{"formula": "SiO2 (amorphous, dried, strained and exposed Si, free OH: 1.4/nm²)", "case": "surface Si atom (bonded to 4 O, and to 2 N of the adsorbate; 1.2 Å below the adsorbate-free surface's top heavy atom) beside intact adsorbed Ta(NMe2)5, θ = 0.69 nm⁻²", "xc": "HSE06 ΔSCF on r2SCAN+rVV10 geometries", "remark": "its lab check passed, but had no case like this; one small patch, and a learned potential made the glass; the surface is metastable, as it has a lower form; at best metastable, as a reacted form is lower", "core-level Si 2p3/2 binding energy (from the vacuum level of the adsorbate-free surface, calibrated to one measured line) [eV]": 108.72, "core-level Si 2p3/2 binding-energy shift (relative to the substrate's own line) [eV]": -0.13}
{"formula": "SiO2/Si0.75Ge0.25(110) stack with the Si0.75Ge0.25 coherently strained to silicon", "case": "O atom (bonded to 2 Si at 1.62 to 1.66 Å with an angle of 142°; 3.3 Å from the defect's centre; 0.9 Å into the amorphous SiO2 from the interface) at a Si dangling bond (backed by three Si, a centre of the Pb family) (charge 0; spin moment 1 μB; 0.8 Å into the Si0.75Ge0.25 from the interface) in a stack", "xc": "HSE", "remark": "one small model of the interface", "intrinsic-atomic-orbital (IAO) charge of O (ground state) [e]": -0.90}
{"formula": "amorphous InGaZnO4 cooled from the melt at 3 K/ps", "case": "O atom (bonded to 1 In, 2 Ga and 1 Zn; 3.74 Å from the defect) at an O vacancy (charge +2; the missing O was bonded to 3 Ga; nearest metals Ga at 1.6 Å, Ga at 2.1 Å, Ga at 2.7 Å, Ga at 2.7 Å and In at 3.2 Å)", "xc": "HSE06 on r2SCAN geometries", "remark": "such values missed their lab check; a learned potential made the glass; includes a lasting rearrangement of the glass", "quadrupole coupling C_Q of ¹⁷O [MHz]": -3.04}
{"formula": "monoclinic HfO2", "sg": "P21/c", "case": "vacancy of O next to interstitial H, on the O site with 3 Hf neighbours at a mean 2.08 Å, net spin 0 μB at charge +1 and 1 μB at charge 0", "xc": "DD-r2SCAN", "remark": "one charge is never the lowest (negative U); such values missed their lab check", "relaxation energy (charge +1, from the geometry of charge 0) [eV]": 1.03, "Huang Rhys factor (charge +1, from the geometry of charge 0)": 26, "effective phonon energy (charge +1, along the +1/0 configuration coordinate) [meV]": 32, "effective phonon energy (charge 0, along the +1/0 configuration coordinate) [meV]": 30}
{"formula": "Zn ad-cluster of 3 atoms on Ir(111)", "case": "energetically best arrangement flat on the substrate", "xc": "r2SCAN+rVV10", "shortest Zn-Zn distance within the cluster [Å]": 2.63, "shortest distance to a surface Ir atom [Å]": 2.56, "net Bader charge on the cluster [e]": 1.05, "net Hirshfeld spin moment on the cluster [μB]": 0.0, "adhesion energy against the free cluster frozen in this shape (positive if bound) [eV]": 6.15}
{"formula": "outward migration of hydrogen at Rh(100)", "case": "H overlayer of 10.4 nm⁻² (6/cell), least-bound adatom moving from its lowest-energy site at 2.15–4.3 Å depth to its lowest-energy site at ≤ 2.15 Å, the rest remaining on the surface, no tunnelling correction", "xc": "rev-vdW-DF2 + harmonic transition-state theory", "remark": "not checked against measurements; the saddle leads to a state with another adatom moved", "log10 of the rate constant in s⁻¹ (200 °C)": 7.2, "log10 of the rate constant in s⁻¹ (300 °C)": 8.1, "log10 of the rate constant in s⁻¹ (400 °C)": 8.8}
{"formula": "reaction Si3H8* → SiH3SiH2* + SiH3* on Si-terminated IrSi(011) (axes b < a < c) precovered with 7.6 Si per nm²", "case": "in-plane cell area 1.57 nm²", "xc": "RPBE//rev-vdW-DF2", "remark": "the reactant is unbound in this method, so this means little", "activation barrier from the adsorbed reactant [eV]": 0.71}
{"formula": "amorphous-phase La2Hf2O7", "case": "reaction La-O + HF → La-F + H-O of one molecule with one La-O bond, typical La–O bond of 2.55 Å, with 8 O around the attacked La and 1 Hf plus 3 La on the leaving O, at angles of 90°, 102° and 103° to the bond, bare site", "xc": "r2SCAN+rVV10", "remark": "a learned potential made the glass", "Bader charge of the attacked La [e]": 2.15, "Bader charge of the leaving O [e]": -1.34}